{"formula": "InAl3Ga3P4Sb3", "sg": "Cm", "xc": "HSE06", "shortest Ga–neighbor distance in the first coordination shell [Å]": 2.375, "longest Ga–X distance (X = first-shell neighbor) [Å]": 2.654}
{"formula": "SrCa2Ga4", "sg": "Immm, No. 71", "case": "(001) biaxial strain, ε∥ = +3.6%, ε⊥ = 0", "xc": "r2SCAN", "remark": "doubtful: the k-mesh, or the interpolation on it, may be too coarse", "shortest Ga–neighbor distance in the first coordination shell [Å]": 2.555}